Calculated properties

DFT (PBEsol) run on CdZn2SeTe2 (No. 119) finished: Debye temperature ΘD from the average sound velocity = 206.7 K